Calculations on Cr3Si-type Nb3Sb (ε_[110] = +1%, uniaxial) with DFT (PBE) yield a mass density of 8.976 g/cm³, a mean distance to the closest neighbouring atom of 2.721 angstrom, a smallest first-neighbour distance of antimony of 2.952 angstrom, a longest Sb bond length in the first coordination shell of 2.974 angstrom and an average lateral strain of -0.302 %. Experiment gives unstrained Nb3Sb (β-W, Pm-3n) a density of 9.126 g/cm³.

Calculations on CdZrBi2 [R-3m] with DFT (PBEsol) yield a mass density of 9.478 g/cm³, a mean distance to the closest neighbouring atom of 3.196 angstrom, a unit cell dimension a of 3.315 angstrom, a lattice constant c of 34.33 angstrom and an average distance from the Zr site to its 6 nearest neighbors of 3.157 angstrom.

Calculations on SnBi4Te7 [P-3m1] with rev-vdW-DF2 yield a mass density of 7.460 g/cm³, a mean distance to the closest neighbouring atom of 3.124 angstrom, a unit cell dimension a of 4.438 angstrom, a lattice constant c of 24.11 angstrom and an average distance from the Sn site to its 6 nearest neighbors of 3.170 angstrom. In experiments on it, a = 4.393, c = 23.982 Å (hexagonal, tetradymite-like layered, XRD).

With DFT (PBEsol), we obtain for 4H-ZnS (P63mc before relaxation) a mass density of 4.210 g/cm³, a mean distance to the closest neighbouring atom of 2.319 angstrom, a unit cell dimension a of 3.785 angstrom, a lattice constant c of 12.39 angstrom and a shortest interatomic distance involving Zn of 2.318 angstrom. Experimentally, ZnS (P63mc) has a = 3.82, c = 12.48 Å (4H). Experimentally, ZnS (phase not stated) has a density of 4.079 g/cm³ (300 K).